DFT results

Formula, Case, Theory, Remark, "Core-level Pt 4f7/2 binding-energy shift (relative to Pt bonded to 8 C in gaseous Pt(MeCp)Me3, after adding the adsorbate-free surface's work function) [eV]"
bare Cu(111), "Pt atom (in C8H13Pt; bonded to 7 C, and to 3 Cu of the surface) of the adsorbed product of the step Pt(MeCp)Me3 → Pt(MeCp)Me2* + Me*, coverage 1.14 per nm²", PBEsol ΔSCF on r²SCAN+rVV10 geometries, not checked against measurements; the product may have lower forms; less sure for a transition metal in a compound, -1.38